Ca3SiN3F in C2/c, holes | r²SCAN+SOC | Seebeck coefficient α for a doping density of 1e+18/cm³ at 900 K: 816 μV/K | Seebeck coefficient α for a doping density of 1e+19/cm³ at 900 K: 618 μV/K | Seebeck coefficient α for a doping density of 1e+20/cm³ at 900 K: 420 μV/K | Seebeck coefficient α for a doping density of 1e+21/cm³ at 900 K: 224 μV/K
monoclinic K₂MoO₂S₂ in C2/c, no. 15, hole transport | r²SCAN+SOC | Seebeck coefficient α for a doping density of 1e+18/cm³ at 300 K: 654 μV/K | Seebeck coefficient α for a doping density of 1e+19/cm³ at 300 K: 456 μV/K | Seebeck coefficient α for a doping density of 1e+20/cm³ at 300 K: 258 μV/K | Seebeck coefficient α for a doping density of 1e+21/cm³ at 300 K: 75 μV/K
monoclinic YS₂ in P2₁/c, no. 14, temperature: 300 K | r2SCAN | phonon thermal conductivity in the a direction inside one 100 nm grain: 2.0 W/(m·K) | lattice thermal conductivity κL of an individual 100 nm crystallite along the b axis: 2.5 W/(m·K) | κL along c in a single 100 nm grain: 2.3 W/(m·K)
delafossite CuTaN₂ in R3̄m, no. 166 | r2SCAN | Fröhlich polaron coupling constant for holes: 0.675 | E_bind of the hole polaron: 35 meV | effective mass of the hole polaron: 0.43 m_0 | average ħω_LO: 52 meV
Na2Y2O(BO3)2 in P21/c, at 300 K | r2SCAN | 50% thermal conductivity accumulation frequency: 51 1/cm | 90% thermal conductivity accumulation frequency: 227 1/cm
C49 ZrSi₂ | r2SCAN | pressure dependence ∂νi/∂P of the highest-frequency vibration: 4.0 cm-1/GPa | γi of the highest-frequency mode: 1.13 | lowest mode Grüneisen constant from 50 cm-1 upwards: 0.93 | K: 127 GPa
monoclinic Cu₂CdGeSe₄ in Pc, no. 7, hole transport | r²SCAN+SOC (remark: The undoped crystal's own electrons and holes change the coefficient by 10 μV/K or more up to 10¹⁸ per cm³ at 300 K, up to 10¹⁹ at 600 K and up to 10²⁰ at 900 K, and the second set's often at heavier doping and lower temperature too. Those values, of which some even have their sign reversed, hang on the gap, and on giving electrons and holes the same relaxation time. r2SCAN usually makes a gap too narrow. HSE06 gives these bands a gap of 0.85 eV) | peak thermoelectric power factor per relaxation time at 300 K: 6.6 ×10¹⁰ W/(m K² s) | peak thermoelectric power factor per relaxation time at 600 K: 19 ×10¹⁰ W/(m K² s) | peak thermoelectric power factor per relaxation time at 900 K: 30 ×10¹⁰ W/(m K² s)
Ag3VTe4 in P-43m | r²SCAN+rVV10 | formation energy per atom: -0.14 eV/atom